Computed values

1. NaYB4C4 (I422, tetragonal): HSE theoretical E_g^dir 1.29 eV, theoretical band gap with SOC 0.64 eV, mass density 3.34 g/cm3, energy above the convex hull of competing phases 102 meV atom⁻¹
2. LiAg16Hg6RuSi8O32 (P1, triclinic): r²SCAN (remark: the magnetic order is undecided) magnetic moment 0.05 μB per atom
3. Pd5Au4Sn (Cmmm, orthorhombic): GGA-PBEsol magnetic moment 0.00 μB per atom
4. ZrPdBi (F-43m, cubic): r²SCAN magnetic moment 0.00 μB per atom
5. VAlB4 (Immm, orthorhombic), interstitial H atom: r²SCAN difference in total cell magnetic moment (with minus without one interstitial H atom) 0.22 μ_B
6. ScO (Fm-3m): r²SCAN formation energy from the elements -3.12 eV atom⁻¹
7. Y2O2S (P63/mmc): r²SCAN mass density 4.87 g/cm3, energy above the convex hull of competing phases 6 meV atom⁻¹, E_coh per atom 6.89 eV atom⁻¹ [expt.: Y2O2S (P-3m1): density 4.9 g/cm³ (Tb-activated phosphor)]
8. Sc5Hf2B13 (Pm), (31-1) surface: r²SCAN surface energy σ 2.33 J m⁻²
9. Zr5TiMo12O47Se (Cm, monoclinic): r²SCAN+rVV10 theoretical energy gap 1.87 eV
10. InGaF6 (R-3): DD-r²SCANH with spin-orbit coupling lowest direct band-to-band transition energy minus band gap in DD-r2SCANH 0.07 eV
11. ScHf2NbGe8 (Imm2): r²SCAN mass density 8.47 g/cm3, energy above the convex hull of competing phases 43 meV atom⁻¹, E_coh per atom 4.96 eV atom⁻¹, Fermi-level density of states 0.27 per eV per atom
12. AgCu9Be5Si5Te20 (I-4, tetragonal): r²SCAN+rVV10 mass density 5.68 g/cm3, energy above the convex hull of competing phases 9 meV atom⁻¹, E_coh per atom 3.54 eV atom⁻¹
13. TlTaF6 (Ia-3): r²SCAN average volume per atom 18.0 Å^3/atom
14. ScZr3N4 (Pm-3m): GGA-PBEsol shear modulus of elasticity 172 GPa, E 423 GPa
15. stannite-type Cu2ZnSiTe4, (102) facet: r²SCAN surface energy σ 0.40 J m⁻²
16. Sr2Ce2O5 (Pbam, orthorhombic): r²SCAN formation energy from the elements -3.32 eV atom⁻¹
17. ordered Ge0.5Si0.5 (R-3m, rhombohedral): the study of doping limits (r²SCAN, against HSE06's band edges) p-type doping limit above the VBM -1.68 eV, E_CBM − E_pin for n-type doping -0.67 eV
18. RaAl4 (I4/mmm): r²SCAN, from the Fermi surface mean intraband plasma frequency 3.56 eV
19. Ti2InN MAX phase, (10-13) facet: r²SCAN workfunction 4.05 eV
20. BaIn2GeN4 (I-42m): HSE theoretical E_g^dir 1.02 eV, theoretical band gap with SOC 0.91 eV
21. Y5Pd2Au (P4/ncc): r²SCAN mass density 7.06 g/cm3, energy above the convex hull of competing phases 27 meV atom⁻¹, E_coh per atom 4.73 eV atom⁻¹, Fermi-level density of states 0.79 per eV per atom
22. Li14Pt3Au2B10C10 (R-3m, rhombohedral), without spin polarization: r²SCAN+D4 formation energy from the elements -0.43 eV atom⁻¹
23. RbGa3O5 (R-3c, rhombohedral): r²SCAN position of the hole polaron level relative to the valence band edge 2.22 eV, stabilisation energy of the self-trapped hole relative to the delocalised hole 0.94 eV
24. AlTiN2 (P4/mmm): r²SCAN surface energy of the easiest face's energetically favored termination at the upper limit of the N chemical potential 1.22 J m⁻², work function of the most stable termination of the lowest-energy surface in the N-rich limit 3.64 eV